(100) face of Si0.5Ge0.5 with a dimer reconstruction of 2×1 periodicity and one chemisorbed hydrogen per dimer atom, recoil ejection of SiH from the surface, T = 0 K, supercell area 1.22 nm², one trajectory following a 8.318 eV outward normal recoil of the whole SiH species, with its Si atom 1.47 Å deeper than the topmost atom and 3 Si–Ge bonds to the surface / r²SCAN molecular dynamics / Δz of SiH at 7.36 fs: 0.53 angstrom / Δz of SiH at 15.29 fs: 1.05 angstrom / Δz of SiH at 24.3 fs: 1.52 angstrom / Δz of SiH at 35.74 fs: 2.00 angstrom / Δz of SiH at 50.16 fs: 2.51 angstrom / Δz of SiH at 68.51 fs: 3.06 angstrom